compound  space group  case  theory  remark  result
CdGeBr4  C2/m, #12  -  r²SCAN+rVV10  doubtful  hole effective mass (harmonic mean over directions) 1.258 m₀
Al3RhCa2  P63/mmc, #194  neutral Ca vacancy, 36-site supercell  HSE  -  electronic density of states near the Fermi level (within about 0.4 eV) 0.428 states/eV per atom